Task: estimate the r²SCAN+rVV10 result for scandium-doped HfO2 in the polar Pca2_1 phase, Sc on 6.25% of cation sites with compensating V_O on 1.56% of O sites (biaxially strained (0%) (111) film, single Hf30Sc2O63 SQS, coherent polarization reversal through the tetragonal structure).
Answer: mean anion displacement relative to the cations 0.543 angstrom and Z* of an anion averaged over its travel -1.95 e